gamma-Ca2SiO4 (Pnma) by DFT-r2SCAN => one-dimensional r.m.s. amplitude of vibration of calcium atoms at 298 K 0.081 Å, one-dimensional r.m.s. amplitude of vibration of silicon atoms at 298 K 0.067 Å, one-dimensional r.m.s. amplitude of vibration of oxygen atoms at 298 K 0.083 Å
Ga4AsP3 (P-43m), n-type carriers by r2SCAN + SOC => S (300 K, doping 1e+18 cm⁻³) -356 μV K⁻¹, S (300 K, doping 1e+19 cm⁻³) -174 μV K⁻¹, S (300 K, doping 1e+20 cm⁻³) -83 μV K⁻¹, S (300 K, doping 1e+21 cm⁻³) -59 μV K⁻¹
NiAs-type MgTe by r2SCAN+rVV10 => frequency of the highest phonon mode 311 cm-1, DOS-weighted average phonon frequency ω_av 140 cm-1, Debye temperature Θ_D based on the mean phonon frequency ⟨ω⟩ 269 K, width of the largest phonon bandgap 19 cm-1, zero-point energy 26.1 meV per atom, constant-volume specific heat (Cv, 298 K) 0.314 J/(g K)
In3Cr2Cl9 (P63/mmc) by r2SCAN+U+rVV10 => average volume per atom 25 A^3/atom
Zn3CoFe8O16 (P-4m2) by r2SCAN+U and HSE06 => electronic dielectric constant 4.83, ε_0 − ε_∞ 10.4, index of refraction (n) 2.20, birefringence 0.011, electronic zero-frequency reflectivity R(0) 0.140, α_e 40.4 Å³ per formula unit
HfLa2O5 (Pnma) by DFT-r2SCAN => one-dimensional r.m.s. amplitude of vibration of lanthanum atoms at 0 K 0.036 Å, one-dimensional r.m.s. amplitude of vibration of hafnium atoms at 0 K 0.028 Å, one-dimensional r.m.s. amplitude of vibration of oxygen atoms at 0 K 0.060 Å
hexagonal-diamond Ge (P63/mmc) by DFT-r2SCAN => one-dimensional r.m.s. amplitude of vibration of germanium atoms at 0 K 0.040 Å
Cs2S (Pnma), electrons by r2SCAN + SOC => S (600 K, doping 1e+18 cm⁻³) -495 μV K⁻¹, S (600 K, doping 1e+19 cm⁻³) -304 μV K⁻¹, S (600 K, doping 1e+20 cm⁻³) -150 μV K⁻¹, S (600 K, doping 1e+21 cm⁻³) -42 μV K⁻¹
IrPdAg2F8 (P-1) by DFT-r2SCAN => frequency of the highest phonon mode 598 cm-1, maximum ω_LO(Γ) 588 cm-1, DOS-weighted average phonon frequency ω_av 245 cm-1, Debye temperature Θ_D based on the mean phonon frequency ⟨ω⟩ 470 K, width of the largest phonon bandgap 37 cm-1, zero-point energy 45.5 meV per atom
Sr2GeSe4 (P2_1) by r2SCAN+rVV10 (remark: without LO-TO splitting) => top zone-centre optical mode 296 cm-1
GaS (P-6m2) by r2SCAN and r2SCAN+rVV10 => maximum Pockels coefficient r_max 1.88 pm/V, maximum electro-optic figure of merit n³r 30.5 pm/V, maximum electro-optic figure of merit n³r/ε (ε along the field) 3.23 pm/V
SnGa2Se4 (Cccm), positive charge carriers (holes) by HSE06 + SOC => highest power factor normalised by the relaxation time at room temperature 7.3 ×10¹⁰ W/(m K² s), highest power factor normalised by the relaxation time at 600 K 20 ×10¹⁰ W/(m K² s), highest power factor normalised by the relaxation time at 900 K 29 ×10¹⁰ W/(m K² s)